| compound | space group | system | theory | remark | result |
|---|---|---|---|---|---|
| gas-phase reaction SiCl3N(CH3)2 → SiCl3N(CH2)(CH3) + H | - | - | CCSD(T)//PBE0-D3(BJ) | not checked against measurements | ΔH_r(T = 298 K) 393.1 kJ/mol |
| bare Ru(0001) | - | ordered monolayer of the thiol C12H10S (R-SH → RS* + ½ H2, R = biphenyl-4-yl), 3.17 molecules per nm², 1 per cell | rev-vdW-DF2 | - | average number of bonds between adsorbate and surface, N_b 3 per molecule; mean bond length between adsorbate S and surface Ru 2.55 angstrom |
| Al3Li | Pm-3m | interstitial Al, Al-Al dumbbell on Al's site, oriented about ⟨001⟩ | RPBE + dilute-defect thermodynamics | not checked against measurements | apparent defect formation energy at 300 °C, stoichiometric composition 2.26 eV; effective formation energy at 300 °C with 0.2 at.% excess Al 2.24 eV; effective formation energy at 300 °C with 0.2 at.% excess Li 2.27 eV |
| pair of neutral Sn and Lu atoms in vacuum | - | lowest state found, φ defined by V(r) = (Z_1Z_2e²/4πε_0r)φ(r) | scalar-relativistic r2SCAN | not checked against measurements | Coulomb screening factor for atoms 1.5 Å apart 0.000987; Coulomb screening factor for atoms 1.6 Å apart 0.000696; Coulomb screening factor for atoms 1.8 Å apart 0.000328; Coulomb screening factor for atoms 2 Å apart 0.000129; Coulomb screening factor for atoms 2.2 Å apart 9.96e-06; Coulomb screening factor for atoms 2.4 Å apart -6.24e-05 |
| wurtzite GaN | P63mc | Mn on Ga's site, charge 0, spin 2, about C3v symmetry, nucleus: Mn with 4 N at 1.91 to 2.01 Å, part of the defect and with the most spin | HSE06 | - | Voronoi atomic spin population ρ 3.811 electrons; atomic s spin population ρ_s (PAW sphere) 0.024 electrons; site-projected net spin of p character (PAW sphere) 0.051 electrons; N_d↑ − N_d↓ in the atom's PAW sphere 3.646 electrons |
| gaseous Hf(OH)2 | - | name: dihydroxohafnium | binary-encounter-Bethe (BEB) theory on Hartree-Fock orbitals with an ωB97M-V threshold | not checked against measurements; Hartree-Fock's electronic state may differ from DFT's | Maxwellian-averaged ionization rate coefficient at an electron temperature of 2 eV 1.3e-15 m³/s; Maxwellian-averaged ionization rate coefficient at an electron temperature of 3 eV 5.7e-15 m³/s; Maxwellian-averaged ionization rate coefficient at an electron temperature of 5 eV 2.2e-14 m³/s; Maxwellian-averaged ionization rate coefficient at an electron temperature of 10 eV 8e-14 m³/s |
| amorphous gallium-zinc oxide (1:1 Ga:Zn) | - | Ga atom (with a share of the trapped electrons; neighbours O at 1.94, 2.01 and 2.02 Å; nearest metal Zn at 2.72 Å; 1.62 Å from the defect) at an O vacancy (charge 0; the missing O was bonded to 1 Ga and 3 Zn; nearest metals Ga at 1.6 Å, Zn at 1.8 Å, Zn at 2.5 Å, Zn at 2.7 Å and Ga at 3.6 Å) | r2SCAN | not checked against measurements; a learned potential made the glass; with the core hole its sign may differ | Ga 1s binding energy shift in the initial-state approximation, relative to the Ga mean in the pristine film -0.13 eV; change in the atom's initial-state Ga 1s binding energy on introducing the defect -0.23 eV |
| free-standing Hf0.5Zr0.5O2 slab (parent phase: polar orthorhombic Pca21, orientation: (101), cation layers: 8) | - | polar axis c, Hf and Zr in alternate planes, at -1.5% biaxial strain, bare, faces named by its polarization as cut | r2SCAN+rVV10 | not checked against measurements; the film left that phase as it relaxed, and what it became depends on the search | layer-resolved ECoN, cation layer 1 from the positive (P+) polar surface 5.1; layer-resolved ECoN, cation layer 2 from the positive (P+) polar surface 6.1; layer-resolved ECoN, cation layer 3 from the positive (P+) polar surface 6.3; layer-resolved ECoN, cation layer 4 from the positive (P+) polar surface 6.2; layer-resolved ECoN, cation layer 5 from the positive (P+) polar surface 6.2; layer-resolved ECoN, cation layer 6 from the positive (P+) polar surface 6.4 |
| H_i at the Al3Sc(111)/Ti(0001) CSL interface | - | one solute per 0.87 nm² of interface, lattice-matched at 1:4 surface cells with a 0° twist, mismatch strain of -1.6% and -1.6% taken up by Ti | PBEsol | the same calculation in r2SCAN missed its lab check; an idealized interface, with no sites tried inside the Ti; the conductor would break within itself first | Rice-Wang change in work of separation per solute atom, solute on the Ti fracture surface (negative if embrittling) -0.42 eV |
| α-quartz silicon dioxide | - | H_i-P_Si complex, charge +1, spin 1/2, about C1 symmetry, nucleus: H with 1 O at 0.96 Å, part of the defect, 3.22 Å from the atom with the most spin | r2SCAN on HSE06 geometries | this charge is never the stable one | ¹H Fermi contact coupling 0.01 MHz; axial component b of the ¹H hyperfine tensor (with A∥ = a + 2b) 1.31 MHz; Voronoi atomic spin population ρ 0.001 electrons |
| clean Cu(100) | - | ordered monolayer of the thiol C6H6S (R-SH → RS* + ½ H2, R = phenyl), surface density 3.94 molecules per nm², 2 in each cell | r2SCAN+rVV10 on rev-vdW-DF2 geometries | this kind of calculation missed its lab check; without the metal adatoms that real thiolates bind; such changes were mostly too negative | work function shift ΔΦ on coating -1.50 eV |
| pair of neutral Zn and Cd atoms in vacuum | - | vs. E_cm, classical scattering on the repulsive part of V(r), lowest state found | scalar-relativistic CCSD(T) | not checked against measurements | momentum-transport cross section for collisions at 100 eV 4.45 Å² |
| (110)-twinned MnP-type NiSi with Si replaced by Co at the twin boundary | - | number of solute atoms per unit GB area = 2.94 nm⁻² | LDA + Landauer transport | the same calculation in r2SCAN missed its lab check on pure metals' clean boundaries; what a magnetic solute adds depends strongly on the functional; may not be converged | additional specific resistance due to the solute 0.44 fΩ m²; RA product 1.58 fΩ m²; mean electron reflectance 49.5 %; area-normalised Landauer conductance, G/A 0.3130 ×10¹⁵ S/m² |
| N on O's site in amorphous In-Ga-Zn oxide (In:Ga:Zn = 1:2:1) | - | at an O site originally bonded to Ga at 1.82 Å, Ga at 1.85 Å, Ga at 2.09 Å | r2SCAN | a learned potential made the glass; not checked against measurements, and a related check on crystals missed; one site in one model | O vacancy filling energy relative to ½N2 (q = 0 empty, q = -1 filled, E_F at the CBM, negative if exothermic) 0.16 eV; O vacancy filling energy relative to ½N2 (q = +2 empty, q = -1 filled, E_F at the CBM, negative if exothermic) -0.50 eV |
| Hacac adsorbed on Ru/Si-terminated CsCl-type RuSi(110) | - | Hacac: acetylacetone (enol) | detailed balance with unit sticking on rev-vdW-DF2 | this method missed its lab check on binding energies | log10 of the desorption rate constant in s⁻¹ at 200 °C 10.7; log10 of the desorption rate constant in s⁻¹ at 300 °C 12.2; log10 of the desorption rate constant in s⁻¹ at 400 °C 13.2 |
| reaction W((CH3)3CN)2(N(CH3)2)* → W((CH3)3CN)2* + N(CH3)2* on W(110) | - | - | RPBE//rev-vdW-DF2 | - | activation energy (E_a) relative to the adsorbed reactant state 1.39 eV |